a collision-limit estimate on ωB97M-V//PBE0-D3(BJ) run on gas-phase reaction Si(NMe2)3(hfac) → Si(NMe2)3 + hfac, hfac: hexafluoroacetylacetonato (remark: not checked against measurements) finished: maximum possible log10 k∞ at 200 °C, k∞ in s⁻¹ = -30.7, maximum possible log10 k∞ at 300 °C, k∞ in s⁻¹ = -21.5, maximum possible log10 k∞ at 400 °C, k∞ in s⁻¹ = -15.0
ωB97M-V//ωB97X-D3(BJ) run on the gas-phase dissociative ionization e⁻ + GaCl3(NCMe) → GaCl3 + MeCN⁺ + 2 e⁻, NCMe: acetonitrile (remark: not checked against measurements) finished: thermochemical threshold at 0 K = 12.76 eV
r²SCAN+rVV10 with PBEsol's Born charges and ε∞ run on perovskite-type SrTiO3 in which barium replaces 4 of the strontium atoms in 8 formula units, one quasi-random cell, (001) film clamped to the lattice of LaNiO3, space group P42mc, pseudocubic axes a ≤ b, single domain at 0 K and fixed strain (remark: this method missed its lab check; functionals give different forms of the perovskite cell; for one orientation of the dopants; the cell is polar, so this may be a frozen ferroelectric's response; omits the quantum motion that keeps real SrTiO3 non-polar) finished: effective dielectric constant perpendicular to the film plane over a ±1 MV/cm field range = 19.2, out-of-plane ΔP at 1 MV/cm (stiffer polarity) = 1.58 μC/cm2, out-of-plane energy storage density at 1 MV/cm (stiffer polarity) = 0.79 J/cm³
RPBE on rescaled rev-vdW-DF2 geometries run on Br_Si in NbSi2(10-12) (Si termination, depth 4.1 Å) (remark: the same calculation in rev-vdW-DF2 missed its lab check on pure metals) finished: energy to replace one silicon atom with bromine, referred to gaseous HBr less half a molecule of H2 and to solid silicon = 3.49 eV
TASK on r²SCAN geometries run on Ge:Ga (Fd-3m, [Ga] = 2.0×10²⁰ cm⁻³, 0.463% of Ge sites), non-SOC calculation, ordered array of neutral impurities, host at its undoped r2SCAN lattice constants, conduction band edge defined at L (remark: not checked against measurements) finished: penetration of the Fermi level into the valence band of the impurity-free host with as many holes in a uniform negative background = 0.169 eV
LAK on r²SCAN geometries run on amorphous In-Ga-Zn oxide (In:Ga:Zn = 1:3:2), O atom (bonded to 1 In and 2 Ga; 3.97 Å from the defect) at an O vacancy (charge +2; the missing O was bonded to 2 In and 2 Zn; nearest metals In at 2.0 Å, In at 2.2 Å, Zn at 2.7 Å, Zn at 3.2 Å and Zn at 3.7 Å) (remark: such values missed their lab check; a learned potential made the glass) finished: C_Q(¹⁷O) = 1.92 MHz
r2SCAN meta-GGA run on amorphous InGaZnO4 cooled from the melt at 3 K/ps, O atom (of a hydroxyl; neighbours Ga at 1.93 Å (which has 4 O), In at 2.25 Å (5 O), Zn at 2.27 Å (4 O); H at 1.018 Å; 1.02 Å from the defect) at interstitial H (charge -1; as a hydroxyl; nearest metals Zn at 2.4 Å, Ga at 2.5 Å, In at 2.6 Å, In at 2.7 Å and Zn at 3.0 Å) (remark: such values missed their lab check; a learned potential made the glass; it may ionize in a larger cell; metals trap two of the electrons, and in HSE06 such forms are almost never as stable as charge +1; includes a lasting rearrangement of the glass) finished: C_Q(¹⁷O) = -4.36 MHz, ηQ = 0.43
ωB97M-V//r²SCAN+rVV10 run on a-Al2O3 (7.2 OH/nm²), reaction O-[C4H12NSi]* + Ru(EtCp)2 → O-Ru(EtCp)* + [C4H12NSi]EtCp (Ru(EtCp)2 = bis(ethylcyclopentadienyl)ruthenium) at a full inhibitor layer of bis(dimethylamino)dimethylsilane (bound by SiMe2(NMe2)2 + H* → SiC4H12N* + C2H7N; 1.8 per nm²), less one molecule per cell,, 1.11 nm² of surface per supercell (remark: not checked against measurements; one patch of a glass that a learned potential made; the slab has a lower form) finished: energy of the adsorbed products relative to the separated reactants = 3.10 eV, ΔE, separated reactants → separated products = 4.04 eV
r²SCAN+rVV10 run on B3-type Ga0.75Sc0.25N with B at 16.7% cation-site occupancy, fully relaxed, single Ga28Sc12B8N48 SQS finished: Q_Bader(Ga), mean = 1.61 e, Q_Bader(Sc), mean = 1.87 e, Q_Bader(B), mean = 2.24 e, Q_Bader(N), mean = -1.78 e
scalar-relativistic r²SCAN run on Ar + Sn system (two neutral atoms in free space), lowest electronic state found, interaction energy divided by the bare nuclear Coulomb repulsion (remark: not checked against measurements) finished: φ(r = 0.25 Å) = 0.181, φ(r = 0.3 Å) = 0.145, φ(r = 0.35 Å) = 0.115, φ(r = 0.4 Å) = 0.0921, φ(r = 0.45 Å) = 0.0753, φ(r = 0.5 Å) = 0.0625
r²SCAN+rVV10//rev-vdW-DF2 run on NH3(a) → NH2(a) + H(a) on TiN(100)-N/Ti (remark: the same calculation in rev-vdW-DF2 missed its lab check) finished: Ea from the adsorbed reactant = 1.03 eV, TS energy vs. gas-phase reactant = 0.09 eV
optB86b-vdW run on antiparallel MoSe2-on-WSe2 heterobilayer with AbA BaB stacking, site order bottom to top, uppercase = anion, coherently strained layers (remark: not checked against measurements) finished: potential step ΔV (upper minus lower vacuum) = -39.2 mV, wavenumber of the rigid-layer shear mode = 16.8 cm⁻¹, interlayer breathing mode of rigid layers = 28.6 cm⁻¹